Calculations on BeHgMg2S4 in R3m with DFT-PBEsol yield an elastic constant C13 of 46.78 GPa, an elastic constant C33 of 130.5 GPa, an elastic constant C44 of 14.08 GPa, a Hill-averaged Poisson ratio of 0.369, a longitudinal wave velocity of the polycrystalline aggregate of 4.762 km s⁻¹ and a speed of sound (shear waves, polycrystal) of 2.172 km s⁻¹.